Computed values

We ran r²SCAN ΔSCF on r²SCAN+rVV10 geometries on a Si atom (bonded to O and 3 C) of intact adsorbed SiMe3(OEt) on hydroxylated monoclinic HfO2 (-111) facet with 2.3 terminal OH and 2.3 μ-OH groups per nm² (coverage 0.76 per nm²) (remark: not checked against measurements) and found that its core-level Si 2p3/2 binding-energy shift (relative to Si bonded to O and 3 C in gaseous SiMe3(OEt)) is 0.17 eV, its initial-state part of the Si 2p3/2 shift (relative to Si bonded to O and 3 C in gaseous SiMe3(OEt)) is 1.20 eV and its final-state (screening) part of the Si 2p3/2 shift (relative to Si bonded to O and 3 C in gaseous SiMe3(OEt)) is -1.03 eV.
When the reaction CH2C(C)O* + O* → CHC(C)O* + OH* on Mo(110) is calculated with RPBE//rev-vdW-DF2, the activation barrier with respect to the separately adsorbed reactants is 1.90 eV.